First-principles data

We ran r2SCAN on a Zn atom (bonded to 4 O at 1.88 to 2.07 Å) in amorphous InGaZnO4 of low density (5.53 g/cm³) (defect-free, quenched sample 4) (remark: such values missed their lab check; a learned potential made the glass) and found that its nuclear quadrupole coupling constant C_Q of ⁶⁷Zn is 28.2 MHz and its quadrupolar asymmetry is 0.64.